Task: estimate the HSE06 hybrid DFT result for a Li dopant on a Ga site next to H in an interstitial position (Li_Ga–H_i) in β-Ga2O3 (charge state 0, total spin 1/2, Ga site with CN = 4 (avg. Ga–O 1.84 Å), point group ≈ C1).
Answer: spin population summed over all Ga atoms -0.02 electrons, spin population summed over all H atoms 0.00 electrons, spin population summed over all Li atoms 0.00 electrons and spin population summed over all O atoms 1.02 electrons

Q: What does PBEsol on HSE06 geometries give for a Mn dopant on a Ga site next to a S dopant on a N site (Mn_Ga–S_N) in hexagonal GaN (charge q = +1, electron spin 2, symmetry ≈ Cs)?
A: The spin population summed over all Ga atoms is 0.15 electrons, the spin population summed over all Mn atoms is 3.48 electrons, the spin population summed over all N atoms is 0.28 electrons and the spin population summed over all S atoms is 0.09 electrons.